According to HSE06 on r2SCAN geometries, an O atom (bonded to 3 In and 1 Ga; 3.41 Å from the defect) at an O vacancy (charge +2; the missing O was bonded to 2 In and 1 Ga; nearest metals In at 2.6 Å, In at 2.6 Å, Zn at 2.8 Å, In at 2.9 Å and Ga at 3.1 Å) in amorphous InGaZnO4 (cooled at 270 K/ps) (remark: such values missed their lab check; a learned potential made the glass) has a ¹⁷O QCC (C_Q) of 2.00 MHz.